First-principles data

At the HSEsol level, ZnCoPtZr [I-4m2, no. 119] shows a cell volume per atom of 15.2 Å³/atom.

According to DFT (LDA), Al$_3$As$_2$Sb [I-4m2, no. 119] has a directional harmonic mean hole mass ⟨1/m$_h$*⟩⁻¹ of 0.213 m0.

According to DFT (r2SCAN), ordered Hf$_{0.5}$Zr$_{1.5}$P [I4mm, no. 107] (on the lattice of HfTi3P2) has a ρ(300 K) of 20.7 uOhm cm.

According to r²SCAN+rVV10, NiRuSc$_2$ [P4/mmm, no. 123] has a calculated electronic band gap of 0.00 eV.

At the DFT (r2SCAN) level, In$_2$TlRbCl$_4$ [P2/m, no. 10] (+1.2% biaxial strain in the (010) plane) (remark: without LO-TO splitting) shows a highest optical phonon frequency at Γ of 147 cm-1.

At the DFT (PBEsol) level, AlSr$_2$O$_3$H [I4mm, no. 107] shows a lowest zone-center optical phonon frequency (negative if imaginary) of 130.3 cm-1, an ε$_∞$ (isotropic average) of 3.898, a n$_{avg}$ (long-wavelength limit, mean over directions) of 1.974 and a n$_e$ − n$_o$ of 0.028.

According to DFT (PBEsol), Al$_4$AgSi [R-3m, no. 166] has an incompressibility of 85 GPa.

At the DFT (r2SCAN) level, IrSnTe [P21/c] (-4.5% biaxial strain in the (001) plane, other dimensions held) (remark: doubtful: two programs disagree under PBEsol) shows an elastic strain energy of 98.81 meV/atom.

According to optB88-vdW, WOF$_3$ [Cmcm, no. 63] has a density of states within about 0.2 eV of the Fermi energy of 0.845 states/eV per atom.

According to hybrid DFT (HSE06), AlIn$_5$P$_4$Sb$_2$ [P3m1, no. 156] has a calculated electronic band gap of 0.00 eV.

At the vdW-DF2 level, BaPt3P [P4mm] (remark: doubtful: it relaxed to a cell whose proportions differ from the given one's by over 8%) shows a calculated electronic band gap of 0.00 eV.

At the DFT (r2SCAN) level, AlMn$_2$Ge [I4mm, no. 107] (+1% uniaxial strain along [110]) shows a mean Fermi velocity ⟨v$_F$⟩ of 2.063 10⁵ m/s, an elastic strain energy of 1.047 meV/atom and a σ (uniaxial, tension positive) of 2.576 GPa.